compound & symmetry & case & method & remark & substitution energy [eV] \\
\hline
In2GaN3 & P3m1, #156 & Hg replacing Ga (Hg_Ga) (site 1 of 2), 1 in every 6 substituted & PET-OMat-S (machine-learned potential) & - & 3.24 \\
LaYAl2O6 & R32, #155 & Hf replacing La (Hf_La), 1 in every 4 substituted & DFT (PBE) & - & 3.99 \\
Ta2NbC2Si & I4mm, #107 & Mo replacing Nb (Mo_Nb), 1 in every 5 substituted & PET-MAD-S 1.6 (machine-learned potential) & - & 0.95 \\
PbCdTe2 & R-3m, #166 & In replacing Pb (In_Pb), 1 in every 7 substituted & DFT-LDA & - & 0.11 \\
cubic spinel germanium nitride & - & In replacing Ge (In_Ge) (4-fold site), 1 in every 12 substituted & MACE-MPA-0 (machine-learned potential) & - & 0.27 \\
kesterite-type copper zinc silicon selenide & - & In replacing Zn (In_Zn), 1 in every 4 substituted & DFT-LDA & doubtful: it includes the strain energy of another functional's geometry & 1.53 \\
La2Ti2O7 & Cmc21 & Y substituting for La (7-fold site), 1 in 8 & MACE-MPA-0 (machine-learned potential) & - & 0.00 \\
Ba3Si4 & P42/mnm, #136 & Cs replacing Ba (Cs_Ba) (site 2 of 3), 1 in every 12 substituted & MACE-MPA-0 (machine-learned potential) & - & 1.26 \\
Ir2PtNiSi4 & Pm & Al substituting for Si (site 2 of 4), 1 in 16 & r2SCAN meta-GGA & - & -0.11 \\
NbWS3Te & P3m1, #156 & Ta replacing Nb (Ta_Nb), 1 in every 4 substituted & PBE+D3(BJ) & - & 0.16 \\
rock-salt NbC & Fm-3m & Mo substituting for Nb, 1 in 16 & PET-OMat-S (machine-learned potential) & - & 1.33 \\
HfB2 & P-3m1 & La substituting for Hf, 1 in 18 & DFT (PBEsol) & doubtful: it includes the strain energy of another functional's geometry & 4.47 \\